Computed values

- Zn2Si2PSb3 [C2]: PBEsol0+SOC (remark: without LO-TO splitting) highest zone-center phonon 456 cm-1
- Sr2IrRuFe2Sn4 [C222], on the lattice of Sr2IrRuFe2Ge4: DFT-PBEsol (remark: without LO-TO splitting) highest zone-center phonon 321 cm-1
- CaMg5As4 [P-3m1], -4.5% biaxial strain in the (10-10) plane: DFT (r2SCAN) (remark: without LO-TO splitting) highest zone-center phonon 312 cm-1
- NaCrTiS4 [Cm], at 5 gigapascals: hybrid DFT (HSE06) (remark: without LO-TO splitting) highest zone-center phonon 427 cm-1
- Y3RuZn2 [P4/mmm]: DFT-PBEsol (remark: without LO-TO splitting) highest zone-center phonon 197 cm-1
- Mg4RhCu [I422]: MACE-MPA-0 (machine-learned potential) (remark: without LO-TO splitting) highest zone-center phonon 263 cm-1
- Ca2HgNBi [P4/mmm]: DFT-PBEsol (remark: without LO-TO splitting) highest zone-center phonon 366 cm-1
- Na2CdF6 [Fm-3m]: DFT-PBEsol (remark: without LO-TO splitting) highest zone-center phonon 500 cm-1
- LuCoIrGe2 [I-4m2]: DFT-PBEsol (remark: without LO-TO splitting) highest zone-center phonon 307 cm-1
- AgBiOSe [P4/nmm]: DFT-PBEsol (remark: without LO-TO splitting) highest zone-center phonon 397 cm-1
- Y4Ga2N [I4/mmm]: PET-MAD-S 1.6 (machine-learned potential) (remark: without LO-TO splitting) highest zone-center phonon 447 cm-1
- In2SnO5 [Cmcm]: PET-OMAD-S (machine-learned potential) (remark: without LO-TO splitting) highest zone-center phonon 732 cm-1
- Ca6ZrSe8 [Fm-3m], (001) in-plane biaxial strain of -0.75%: DFT-PBEsol (remark: without LO-TO splitting) highest zone-center phonon 265 cm-1
- GeSiC [P3m1], at 9 gigapascals: GFN1-xTB (tight binding) (remark: without LO-TO splitting) highest zone-center phonon 708 cm-1
- MgZn3S2Te2 [Amm2]: DFT (r2SCAN) (remark: without LO-TO splitting) highest zone-center phonon 332 cm-1
- Zr3Ga [Pm-3n]: DFT-PBEsol (remark: without LO-TO splitting) highest zone-center phonon 249 cm-1